Simulation summary

According to HSE, CeAl<sub>2</sub>CmO<sub>6</sub> in Imm2 has a calculated direct gap E<sub>g</sub>^dir of 3.88 eV. At the r²SCAN level, Ti<sub>2</sub>Rh<sub>2</sub>BiSb in Pm shows a calculated direct gap E<sub>g</sub>^dir of 0.91 eV and a calculated electronic band gap E<sub>g</sub> with SOC included of 0.86 eV. According to HSE, Rb4Al2S5 in Pna21 has a calculated direct gap E<sub>g</sub>^dir of 4.31 eV and a calculated electronic band gap E<sub>g</sub> with SOC included of 4.26 eV. At the HSE level, K<sub>2</sub>CdSnCl<sub>6</sub> in R3 shows a calculated direct gap E<sub>g</sub>^dir of 3.73 eV, a calculated electronic band gap E<sub>g</sub> with SOC included of 3.17 eV and a calculated SOC-corrected minimum direct gap of 3.71 eV. At the HSE level, KNpF<sub>6</sub> in P-31c shows a calculated direct gap E<sub>g</sub>^dir of 3.57 eV. At the r2SCAN+rVV10 level, HgIn2HfBr6 in P1 shows a calculated direct gap E<sub>g</sub>^dir of 1.53 eV and a calculated electronic band gap E<sub>g</sub> with SOC included of 1.50 eV. According to r2SCAN+rVV10, K<sub>2</sub>CdZnAs<sub>2</sub> in Ibam has a calculated direct gap E<sub>g</sub>^dir of 0.71 eV. At the GW (G₀W₀@r2SCAN) level, LiSr<sub>3</sub>TaO<sub>6</sub> in R-3c shows a calculated direct gap E<sub>g</sub>^dir of 6.12 eV, a Z factor at the valence band edge of 0.77, a quasiparticle weight at the conduction band minimum of 0.83, a calculated electronic band gap E<sub>g</sub> with SOC included of 6.11 eV and a calculated SOC-corrected minimum direct gap of 6.11 eV. According to HSE, C<sub>14</sub>H<sub>14</sub>Cl<sub>4</sub>O in P-1 has a calculated direct gap E<sub>g</sub>^dir of 5.05 eV and a calculated electronic band gap E<sub>g</sub> with SOC included of 4.99 eV. According to HSE, Sr3TaAs3O in Pnma has a calculated direct gap E<sub>g</sub>^dir of 1.90 eV, a calculated electronic band gap E<sub>g</sub> with SOC included of 1.83 eV and a calculated SOC-corrected minimum direct gap of 1.87 eV. At the HSE level, C<sub>2</sub>H<sub>14</sub>N<sub>2</sub>Nd<sub>2</sub>O<sub>16</sub>S<sub>4</sub> in P2<sub>1</sub>/c (remark: 4f levels left out) shows a calculated direct gap E<sub>g</sub>^dir of 6.45 eV. At the HSE level, ZnPuF<sub>5</sub> in C2/c shows a calculated direct gap E<sub>g</sub>^dir of 3.89 eV.